DFT results

DFT (PBEsol) run on ordered Zr0.5Ti0.5O2 [Pmn2_1, orthorhombic], (100) surface plane, 5.8 Å thick film finished: surface energy γ = 0.4 J/m^2
DFT (PBE) run on Cr1 O4 Ta1 [Cmmm, orthorhombic], niobium-for-tantalum substitution (Nb_Ta), sublattice concentration 1/4 finished: net spin magnetisation per cell = 12 μB, largest local spin magnetic moment μ_spin = 2.772 μB